DFT results

formula; space group; system; theory; result
Al2 S1 Te1; R3m, #160; on the lattice of Ga2TeS; HSE06 hybrid DFT; lowest optical phonon frequency at Γ (imaginary shown as negative) 100.5 cm^-1
L21 MnCo2Si; -; +4.5% biaxial strain in the (110) plane, other dimensions held; r2SCAN meta-GGA; lowest optical phonon frequency at Γ (imaginary shown as negative) 222.2 cm^-1
CsNaSe; P4/nmm; on the lattice of RbNaSe; DFT (PBEsol); "lowest optical phonon frequency at Γ (imaginary shown as negative) 53.07 cm^-1; average high-frequency dielectric constant 4.338; isotropically averaged refractive index n(λ → ∞) 2.083; double refraction (n_e − n_o) 0.003"
Al1 Na1 Se2; C2, #5; -1.2% uniaxial strain along [010]; DFT (PBEsol); "lowest optical phonon frequency at Γ (imaginary shown as negative) 51.05 cm^-1; average high-frequency dielectric constant 3.045; isotropically averaged refractive index n(λ → ∞) 1.745"
Be1 Cl4 Cu2; I-42m, #121; at 4 GPa; HSE03; lowest optical phonon frequency at Γ (imaginary shown as negative) 59.56 cm^-1
Ag1 Al1 In2; Amm2, #38; -; PET-OMat-S (machine-learned potential); lowest optical phonon frequency at Γ (imaginary shown as negative) 65.88 cm^-1
As6 Ga1 In5; P31m, #157; -; DFT (PBEsol); "lowest optical phonon frequency at Γ (imaginary shown as negative) 40.16 cm^-1; directionally averaged lattice thermal conductivity κ_L at room temperature 13.67 W/mK; lattice thermal conductivity κ_⊥ (normal to c) at room temperature 13.36 W/mK; κ_L,c(300 K) 14.29 W/mK; Tr(κ_L)/3 at room temperature with zero isotopic mass variance 13.70 W/mK"
Ca4YScTe6; C2/m; -; DFT (PBEsol); lowest optical phonon frequency at Γ (imaginary shown as negative) 63.67 cm^-1
cobalt distannide (CoSn2); I4/mcm, #140; -; HSE06 hybrid DFT; lowest optical phonon frequency at Γ (imaginary shown as negative) 101.0 cm^-1
Ba2 N2 Te1; C2/m, #12; -; HSE06 hybrid DFT; lowest optical phonon frequency at Γ (imaginary shown as negative) 64.58 cm^-1
CsOsF6; R-3; +3% uniaxial strain along [1-100]; r2SCAN meta-GGA; lowest optical phonon frequency at Γ (imaginary shown as negative) 55.61 cm^-1
ZnCd2SeTe2; P3m1; -; DFT-LDA; lowest optical phonon frequency at Γ (imaginary shown as negative) 26.27 cm^-1